Calculated properties

Task: estimate the DFT (PBEsol) result for SrLaCu4Si4 (Cmmm, #65) (remark: doubtful).
Answer: SrCu2Si2–LaCu2Si2 mixing energy (I4/mmm endmembers as reference) 1.427 meV per atom